First-principles data

α-cristobalite SiO2(101) with 4.9 single silanols per nm², reaction O-HfCl2(OH)* + H2O → O-HfCl(OH)2* + HCl (co-reactant's ligand exchange; following O-H* + HfCl4 → O-HfCl3* + HCl and then O-HfCl3* + H2O → O-HfCl2(OH)* + HCl; the grafted Hf is bonded to one O and one OH of the surface), 1.63 nm² cell / r2SCAN+rVV10 (remark: not checked against measurements) / binding energy before reaction (negative if bound) -0.92 eV / reaction energy ΔE, separated reactants → separated products 0.31 eV / pre-desorption reaction energy, from separated reactants to adsorbed products -0.05 eV / E_des of the gaseous product 0.36 eV
Cl-covered Si(001)-2×1, reaction SiH3(g) + Cl* → SiH3Cl(g) (abstraction by a radical) at a surface Si atom, lateral cell area of 2.36 nm² / HSE06-D3(BJ)//r2SCAN+rVV10 with a CCSD(T) cluster correction (remark: not checked against measurements) / binding energy before reaction (negative if bound) -0.15 eV / reaction energy ΔE, separated reactants → separated products -0.54 eV / pre-desorption reaction energy, from separated reactants to adsorbed products -0.83 eV / E_des of the gaseous product 0.29 eV
H-covered Si(001)-2×1, reaction GaCl3(g) + H* → GaCl2* + HCl(g) (exchange with a surface group; the two bonds swap partners) at a surface Ge atom next to Ge, lateral cell area of 2.36 nm² / HSE06-D3(BJ)//r2SCAN+rVV10 (remark: not checked against measurements) / binding energy before reaction (negative if bound) -0.84 eV / reaction energy ΔE, separated reactants → separated products -0.17 eV / pre-desorption reaction energy, from separated reactants to adsorbed products -0.56 eV / E_des of the gaseous product 0.39 eV